Computed values

ωB97X-D3(BJ) predicts that the reactant complex of the gas-phase reaction Ru(C2H5)Cp(CO)2 + Si(OH)(CH3)(OSiH3)2 → Ru(OSi(CH3)(OSiH3)2)Cp(CO)2 + C2H6 (singlet; second reactant: a molecular model of a silanol beside a methyl; surface modeled: a low-k organosilicate) has a Ru-C distance (bond that the reaction breaks) of 2.14 Å, a Ru-C Mayer bond order (bond that the reaction breaks) of 0.90, a H-O distance (bond that the reaction breaks) of 0.97 Å, a H-O Mayer bond order (bond that the reaction breaks) of 0.87, a Ru-O distance (bond that the reaction forms) of 3.87 Å and a Ru-O Mayer bond order (bond that the reaction forms) of 0.00.